First-principles data

## gaseous C2N2⁺, doublet, cation of: cyanogen
ωB97X-D3(BJ) results
bond distance d(C–N): 1.184 Å
C–C distance: 1.348 Å